We ran rev-vdW-DF2 on the reaction Ni(iPr-amd)2(g) → Ni(s) + 2 CH3CH(CH3)NCHCH3(g) + 2 C2H2(g) + 2 HCN(g) + 3 H2(g) (iPr-amd: N,N'-diisopropylacetamidinate) (remark: this method missed its lab check, putting depositions too far uphill) and found that its electronic contribution to the reaction energy is 9.48 eV, its reaction free energy ΔG(T = 200 °C, p_i = 1 bar for each gas) is 2.37 eV, its reaction free energy ΔG(T = 300 °C, p_i = 1 bar for each gas) is 1.13 eV and its reaction free energy ΔG(T = 400 °C, p_i = 1 bar for each gas) is -0.12 eV.

We ran TASK on C on Hf's site near the interface of monoclinic HfO2(001) on amorphous SiO2 (site bonded to 7 O atoms, 0.4 Å on the monoclinic HfO2 side of interface 2) (remark: one site in one model; shallow levels aren't counted; includes a wider rearrangement of the stack; its depth differs with its charge) and found that its lowest-energy charge state with the Fermi level at the valence-band maximum of monoclinic HfO2 is 2 e and its q_stable (E_F at CBM of m-HfO2) is -2 e.

When the band of the skeletal bend at N bonded to two C and Hf (mixed with the skeletal bend at Hf bonded to N and four O; one mode per cell) at the reacting site before the step O-Hf(NEtMe)(OH)2* + H2O → O-Hf(OH)3* + HNEtMe (earlier: Hf(NEtMe)4 binds at O-H and loses NEtMe as HNEtMe, then H2O replaces the grafted group's NEtMe with OH, releasing HNEtMe (twice)) on α-cristobalite SiO2(101) with 4.9 single silanols per nm² (1.6 nm² cell) is calculated with PBEsol (remark: such values missed their lab check in r2SCAN+rVV10), the harmonic frequency ω is 408 cm⁻¹.

We ran r²SCAN+rVV10 on one He atom in La2O3 glass (guest in the most stable position of one cell, its centre 2.8 Å from the nearest atom of the empty glass, nearest guest–host pair He–La at 2.82 Å) (remark: not checked against measurements; a learned potential made the glass) and found that its binding energy of the dissolved species in the host (free gas as zero, negative if bound) is 0.04 eV and its zero-point energy correction to the solution energy is 0.03 eV.

When the transfer of one hydrogen atom from SiH3CH3* to the surface, leaving SiH2CH3*, on Cl-modified CoSi(100) (Co/Si-terminated, 8.5 preadsorbed Cl/nm²) (periodic surface cell of 1.17 square nanometres) is calculated with harmonic transition-state theory on rev-vdW-DF2 (remark: this method missed its lab check on clean surfaces' barriers; the surface itself rearranges; the layer rearranges into a higher form than its reference, and a lower one may exist), the log10 of the reverse rate constant in s⁻¹ at 300 °C, per site at unit coverages is 7.7.

When the band of the bend of CH bonded to two C and Ru (the 5th highest in wavenumber of 7 such; one mode per cell) at the reacting site after the step C5H5* → C5H4* + H* (earlier: Cp is adsorbed alone) on bare Ru(0001) (1.0 nm² cell) is calculated with PBEsol (remark: not checked against measurements; the product may have lower forms), the per-cell infrared absorption intensity for light polarized normal to the surface is 0.0 km/mol.

When an ordered alloy with oxygen at a site fraction x = 1/16 on the germanium sublattice of Ge [Fd-3m] (uncharged Imm2 Ge15O, stretched in the [111] direction, transverse and shear stresses relaxed) is calculated with PBEsol (remark: the cell distorts with no load, and only one orientation of that was followed), the true tensile stress σ at ε = 1% is 1.05 GPa, the true tensile stress σ at ε = 2.5% is 2.57 GPa, the true tensile stress σ at ε = 5% is 4.73 GPa, the true tensile stress σ at ε = 7.5% is 6.56 GPa, the true tensile stress σ at ε = 10% is 8.17 GPa and the true tensile stress σ at ε = 12.5% is 9.30 GPa.

We ran r²SCAN with semicore states on an O atom (bonded to 4 In at 2.22 to 2.47 Å) in amorphous In-Zn oxide (In:Zn = 1:2) (defect-free, quenched sample 7) (remark: such values missed their lab check; a learned potential made the glass) and found that its ¹⁷O C_Q is -1.91 MHz.

When a Ga atom (bonded to 4 O; to 5 O without the defect; 2.36 Å from the defect) at an O vacancy (charge +2; the missing O was bonded to 2 Ga and 1 Zn; nearest metals Ga at 2.1 Å, Ga at 2.4 Å, Ga at 2.8 Å, Ga at 3.0 Å and Zn at 3.2 Å) in amorphous 1:4:1 indium-gallium-zinc oxide is calculated with LAK on r²SCAN geometries (remark: such values missed their lab check; a learned potential made the glass), the ⁷¹Ga C_Q is 21.5 MHz.

When RuAl (CsCl prototype), Σ5 (210)[001] symmetric tilt GB, W on Al site (most stable site, solute coverage of 1 atom per 1.19 nm²) is calculated with r²SCAN, the distance from the W solute to the nearest Ru atom is 2.56 Å, the distance from the W solute to the nearest Al atom is 2.86 Å, the net atomic charge of the W solute (Bader) is 0.85 e and the Voronoi volume of the W solute is 14.4 Å³.

We ran HSE06 ΔSCF on r²SCAN+rVV10 geometries on a surface Zn atom (bonded to 3 F and O, and to Cl of the adsorbate; 1.4 Å below the adsorbate-free surface's top heavy atom) beside reacted SiH2Cl2 (split into ClFH2Si (with F from the slab, with no bond to the surface) and Cl (on Zn)) on fluorinated hexagonal (wurtzite) ZnO(10-10) with a surface F density of 11.9 nm⁻² (adsorbate coverage of 0.75 per nm²) (remark: its lab check passed, but had no case like this; the surface is metastable, as it has a lower form; other products may be lower) and found that its Zn 2p3/2 CLS relative to the substrate component is 0.85 eV.

When a lone Nb ad-atom directly on TiC(100), with no layer in between is calculated with transition-state theory on RPBE with r²SCAN+rVV10's prefactor (remark: the same calculation in r2SCAN+rVV10 missed its lab check on barriers), the site-to-site jump frequency per path along the easiest direction at 25 °C is 0.0010 s⁻¹, the site-to-site jump frequency per path along the easiest direction at 100 °C is 1.8 s⁻¹, the site-to-site jump frequency per path along the easiest direction at 250 °C is 8900 s⁻¹ and the site-to-site jump frequency per path along the easiest direction at 400 °C is 1e+06 s⁻¹.

We ran r²SCAN on an ordered alloy with sulfur at a site fraction x = 1/16 on the tungsten sublattice of W [Im-3m] (P4mm W15S cell, zero net charge, [100] tensile loading, transverse and shear stresses relaxed) (remark: the cell distorts with no load, and only one orientation of that was followed) and found that its relative change in volume ΔV/V_0 under 11.2% tensile strain is 4.6 %, its relative change in volume ΔV/V_0 under 12.5% tensile strain is 4.9 %, its relative change in volume ΔV/V_0 under 15% tensile strain is 5.5 %, its relative change in volume ΔV/V_0 under 17.5% tensile strain is 6.2 % and its relative change in volume ΔV/V_0 under 20% tensile strain is 6.8 %.

We ran rev-vdW-DF2 on the reaction Mo((CH3)3CN)2(N(CH3)2)2* → Mo(CH3C(CH2)(CH3)N)((CH3)3CN)(N(CH3)2)2* + H* on Si-terminated tetragonal MoSi2(112) precovered with 1.8 (CH3)3CN per nm² (periodic surface cell of 1.65 square nanometres) (remark: this method missed its lab check on clean surfaces' barriers; the surface itself rearranges; it binds differently on the clean surface) and found that its transition-state energy relative to that on the clean surface, both referenced to the gas phase is 1.73 eV.

We ran r²SCAN on an O atom (bonded to 1 In and 3 Zn; 2.98 Å from the defect) at interstitial H (charge -1; as H on metal; nearest metals Zn at 1.6 Å, In at 2.0 Å, Zn at 2.7 Å, Zn at 2.8 Å and Zn at 3.1 Å) in amorphous 4:2:3 indium-gallium-zinc oxide (remark: such values missed their lab check; a learned potential made the glass; usually not the lowest form at this charge; includes a lasting rearrangement of the glass) and found that its ¹⁷O C_Q is -2.23 MHz and its electric-field-gradient (EFG) asymmetry η is 0.82.

When Si/Ti co-doped tetragonal ZrO2 (P42/nmc) with 3.12% Si and 3.12% Ti on the cation sites (fully relaxed, single Zr30SiTiO64 SQS) is calculated with r²SCAN (remark: the same calculation in r2SCAN+rVV10 missed its lab check; the polar phase is strongly distorted), the energy relative to the polar orthorhombic Pca2_1 phase is -11.1 meV per formula unit.

We ran HSE06 on H interstitial in amorphous In-Sn-Zn-O (In:Sn:Zn = 3:1:2) (mean of 3 sites, hydroxyl O bonded to 1 In + 2 Zn, E_F = E_CBM, relative to ½H2) (remark: a learned potential made the glass; not checked against measurements) and found that its E_f (q = +1) is -0.91 eV.

When a Si atom (bonded to 4 Si at 2.34 to 2.63 Å; 2.1 Å from the defect's centre; 3.5 Å into the Si0.75Ge0.25 from the interface) at a Ge vacancy (charge 0; 2.1 Å into the Si0.75Ge0.25 from the interface) in a stack of SiO2 on Si0.75Ge0.25(001) strained to Si is calculated with HSE06 (remark: one small model of the interface; the alloy is an ordered stand-in), the q_IAO(Si) in the ground state is -0.12 e.

When an O atom (neighbours In at 2.06 Å (which has 5 O), In at 2.07 Å (6 O), In at 2.14 Å (6 O)) in amorphous 3:2:1 indium-gallium-zinc oxide (quenched structure 5, no defects) is calculated with r²SCAN ΔSCF (remark: not checked against measurements; a learned potential made the glass), the O 1s binding energy relative to the average for oxygen in the defect-free film is -0.69 eV.

When an O atom (bonded to 4 In at 2.11 to 2.46 Å) in amorphous In-Zn oxide (In:Zn = 5:1) (defect-free, quenched sample 4) is calculated with r²SCAN with semicore states (remark: such values missed their lab check; a learned potential made the glass), the ¹⁷O C_Q is 3.40 MHz.

When aqueous Si-N bond cleavage of SiF2-NH in the SiF2NH(SiH2NH)3 ring (silicon nitride cluster model) by HF with H3O⁺ (3 additional explicit water molecules, 1 M preassociated etchant, associative pathway) is calculated with PBE0-D3(BJ)/SMD//B3LYP-D4 (remark: this method missed its lab check; in ωB97M-V/SMD it lies below a neighboring minimum, so is no barrier from that side), the G_rel of the 2nd TS (H transfer, 25 °C, reference: reactants at infinite separation) is -6.1 kJ mol⁻¹.

When Ti-site Ir (IrTi) in antiferrodistortive SrTiO3 (charge 0, spin 1/2, about C1 symmetry, nucleus: Ir with 6 O at 1.95 to 2.01 Å, part of the defect and with the most spin) is calculated with r²SCAN on HSE06 geometries (remark: transition-metal guests' couplings missed their lab check; some of the distortion may be the host's own; the orbital term is left out, and may be large; the isotropic part lacks core polarization; in a test radical the isotropic part was over 25% off the all-electron value), the anisotropic ¹⁹³Ir hyperfine constant b (A∥ = a + 2b) is -18.1 MHz.

We ran r²SCAN ΔSCF on HSE06 geometries on an N atom (bonded to 4 Ga at 1.88 to 2.01 Å; 3.3 Å from the defect's centre; 3.4 Å into the GaN from the interface) at an N vacancy (charge +3; 4.4 Å into the GaN from the interface) in a stack of SiO2-on-GaN heterostructure with (1-100) substrate orientation (remark: atoms' shifts narrowly missed their lab check; one small model of the interface) and found that its N 1s XPS chemical shift relative to the average binding energy inside defect-free GaN is 1.51 eV.

When a W interstitial defect (W_i) in monoclinic HfO2 [P21/c] (in the q = +4 charge state) is calculated with r²SCAN (remark: such values missed their lab check; the ground state's spin is unsure), the initial-state O 1s core-level binding energy shift relative to the defect-free crystal for an atom 2.0 Å from the defect center (4th highest value among 4 inequivalent site types at that distance) is 1.57 eV, the O 1s BE shift vs. the defect-free crystal in the initial-state approximation (single atom 2.0 Å from the defect centre, 3rd highest in value of 4 environments at this distance) is 1.72 eV, the initial-state O 1s core-level binding energy shift relative to the pristine crystal for an atom 2.0 Å from the defect center (2nd highest value among 4 inequivalent site types at that distance) is 2.00 eV, the oxygen 1s initial-state core-level shift (CLS) in binding energy with respect to the pristine crystal, for the one atom with the highest value among 4 inequivalent types 2.0 Å from the center of the defect is 2.23 eV, the O 1s binding energy shift relative to defect-free bulk in the initial-state approximation (single atom 2.1 Å from the defect centre) is 1.79 eV and the O 1s binding energy shift relative to defect-free bulk in the initial-state approximation (single atom 2.2 Å from the defect centre) is 1.43 eV.

When gaseous MnOCl (name: chlorooxomanganese) is calculated with G0W0@ωB97X-D3(BJ)//ωB97X-D3(BJ) (remark: not checked against measurements; spin-contaminated), the IE of occupied level 1, numbered from the top with degenerate levels merged is 10.7 eV, the IE of occupied level 2, numbered from the top with degenerate levels merged is 11.2 eV, the IE of occupied level 3, numbered from the top with degenerate levels merged is 11.5 eV, the IE of occupied level 4, numbered from the top with degenerate levels merged is 11.8 eV, the IE of occupied level 5, numbered from the top with degenerate levels merged is 12.0 eV and the IE of occupied level 6, numbered from the top with degenerate levels merged is 12.4 eV.

We ran RPBE ΔSCF on r²SCAN+rVV10 geometries on an O atom (bonded to C; one of 2 alike) of intact adsorbed W(CO)6 on distorted cubic TaN(100) without adsorbates (adsorbate coverage of 0.65 per nm²) (remark: its lab check passed, but had no case like this; the thin slab distorts; the surface is metastable, as it has a lower form; a lower magnetic state wasn't used; the slab is probably too thin, so it may be 0.4 eV off; a charge-transfer final state, so the main line may lie higher) and found that its O 1s BE (vs. E_F, one-point calibration to experiment) is 532.79 eV.

We ran PBEsol on a single osmium atom on the (100) face of gold (remark: the same calculation in r2SCAN+rVV10 missed its lab check on metal adatoms; the adatom is metastable, as it's lower once it enters or rearranges the surface) and found that its energy of adsorption from the free atom (negative for stable adsorption) is -5.111 eV.

We ran LDA on wurtzite GaN co-doped with Be (4.17% of cation sites) and Hf (4.17% of cation sites) (fully relaxed, single Ga44Be2Hf2N48 SQS) (remark: not checked against measurements) and found that its static dielectric constant in the c-plane, strain-clamped is 9.97 and its c-axis static dielectric constant, strain-clamped is 11.13.

When a single CO2 molecule on free-standing monolayer hexagonal BN with a four-ring, pyrene-like nanopore of 16 missing atoms, rimmed by 10 atoms each with one H (relaxed defect asymmetric between its two sides, one designated the upper) is calculated with HSE06-D3(BJ) on r²SCAN+rVV10 geometries (remark: r2SCAN+rVV10 missed its lab check on the few such cases measured; partly strain, at r2SCAN+rVV10's lattice constant; only a gas that has settled in a well meets a barrier), the permeation transition-state energy relative to the gas phase is -0.132 eV.

When the gas-phase ligand exchange MoHCp(CO)3 + AlCl3 → MoHCl(CO)3 + AlCpCl2 is calculated with ωB97M-V//ωB97X-D3(BJ) (remark: not checked against measurements), the enthalpy of reaction at 298 K is 192.8 kJ mol⁻¹, the ΔG_r at 1 bar and 100 °C is 177.8 kJ mol⁻¹, the ΔG_r at 1 bar and 200 °C is 174.0 kJ mol⁻¹, the ΔG_r at 1 bar and 300 °C is 170.2 kJ mol⁻¹ and the ΔG_r at 1 bar and 400 °C is 166.4 kJ mol⁻¹.

We ran rev-vdW-DF2 on the EtCp-covered Mo(110) surface (2.3 ligands/nm²) with one O adatom added (periodic surface cell of 1.75 square nanometres) (remark: this method missed its lab check on clean surfaces) and found that its formation energy (reference species: H2O(g), H2(g)) is -1.84 eV.

We ran r²SCAN on a Zn atom (bonded to 3 O; to 4 O without the defect; 1.68 Å from the defect) at an O vacancy with one H 3.5 Å away (charge -1; as H on metal; the missing O was bonded to 1 In, 1 Ga and 1 Zn; the metals nearest to the vacant site are Zn at 1.7 Å, In at 1.9 Å, In at 2.4 Å, Zn at 3.3 Å and In at 3.4 Å) in amorphous 2:1:2 indium-gallium-zinc oxide (remark: not checked against measurements; a learned potential made the glass; it may ionize in a larger cell; metals trap two of the electrons, and in HSE06 such forms are almost never as stable as charge +1; without the cell's charged background, about 0.2 eV higher per unit of positive charge; with the core hole its sign may differ) and found that its ΔE_B(Zn 1s, initial state) with respect to the pristine-film Zn average is 0.32 eV and its defect-induced initial-state shift in the Zn 1s binding energy of the same atom is 0.43 eV.